Simulation summary

| Crystal | System | Theory | Remark | Common logarithm of the forward reaction rate coefficient (per second, from the adsorbed state) at 250 °C |
|---|---|---|---|---|
| (101)-oriented α-cristobalite SiO2 capped with 4.9 Cl atoms per nm² of surface | reaction SiMe3(NMe2) → SiMe3* + NMe2* (opening one of the surface's Si-O bonds; SiMe3(NMe2) = (dimethylamino)trimethylsilane), 1.63 nm² supercell, gas pressure 10 Pa | transition-state theory on optB88-vdW//r2SCAN+rVV10 | r2SCAN+rVV10 missed its lab check on sticking probabilities; with estimated vibrations | -18.1 |